First-principles data

## ZnEt2 adsorbed on Si0.5Ge0.5(100)-(2×1), with one Cl on each dimer atom, coverage 0.82 per nm², reacted: split into ZnC2H5Cl (with Cl from the surface, on Cl) and C2H5 (on Ge), 1 Zn-C bond opened
RPBE-D3//r2SCAN+rVV10 results
remark: not checked against measurements; one random arrangement of the alloy; other products may be lower
adsorption energy with surface reaction, referenced to the gas-phase molecule (exothermic negative): -1.14 eV

## SiBr4 on clean α-Al2O3(0001), coverage 0.73 per nm², reacted: split into SiBr3 (on Al and O) and Br (on Al), 1 Br-Si bond opened
RPBE-D3//r2SCAN+rVV10 results
remark: not checked against measurements; other products may be lower
adsorption energy with surface reaction, referenced to the gas-phase molecule (exothermic negative): -3.46 eV

## AlMe2(OiPr) adsorbed on fluorinated β-Ga2O3(010), with 2.9 terminal F and 8.7 bridging F per nm², coverage 0.73 per nm², reacted: split into AlC4H10O (on F and Ga) and CH3 (on Ga), 1 Al-C bond opened
HSE06-D3//r2SCAN+rVV10 results
remark: not checked against measurements; counts from the monomer, though the vapour can be largely dimers; the surface is metastable, as it has a lower form; other products may be lower
adsorption energy with surface reaction, referenced to the gas-phase molecule (exothermic negative): -4.10 eV

## ZrCp(NMe2)3 adsorbed on amorphous SiO2 with 4.1 OH per nm², coverage 0.69 per nm², reacted: ZrC11H24N3 (with H from the surface, on O)
rev-vdW-DF2//r2SCAN+rVV10 results
remark: the same calculation in r2SCAN+rVV10 missed its lab check; one small patch, and a learned potential made the glass; the surface is metastable, as it has a lower form; other products may be lower
adsorption energy with surface reaction, referenced to the gas-phase molecule (exothermic negative): -2.03 eV

## H2O2 on a Si(100)-(2×1) slab whose dimer atoms each carry one Cl, coverage 0.85 per nm², reacted: split into OH2 (unbound) and O (on Si), 1 O-O and 1 O-H bonds opened and 1 O-H bond formed
rev-vdW-DF2//r2SCAN+rVV10 results
remark: not checked against measurements; other products may be lower
adsorption energy with surface reaction, referenced to the gas-phase molecule (exothermic negative): -5.19 eV

## HCl precursor or reactant on an unpassivated β-Si3N4(0001) surface, coverage 0.67 per nm², reacted: split into Cl (on Si) and H (on N), 1 Cl-H bond opened
rev-vdW-DF2//r2SCAN+rVV10 results
remark: not checked against measurements; the surface is metastable, as it has a lower form; other products may be lower
adsorption energy with surface reaction, referenced to the gas-phase molecule (exothermic negative): -3.36 eV

## AlMe3 adsorbed on bare rutile TiO2(110), coverage 0.87 per nm², reacted: split into AlCH3 (on O) and C2H6 (unbound), 2 Al-C bonds opened and 1 C-C bond formed
RPBE-D3//r2SCAN+rVV10 results
remark: not checked against measurements; depends on the slab's thickness; counts from the monomer, though the vapour can be largely dimers; other products may be lower
adsorption energy with surface reaction, referenced to the gas-phase molecule (exothermic negative): -3.16 eV

## GeH4 on Mo(110) precovered with 0.5 ML O in threefold hollow sites, (2×1) cell, coverage 0.89 per nm², reacted: split into GeH3 (on Mo) and H (on Mo), 1 Ge-H bond opened
RPBE results
remark: not checked against measurements; other products may be lower
adsorption energy with surface reaction, referenced to the gas-phase molecule (exothermic negative): -0.55 eV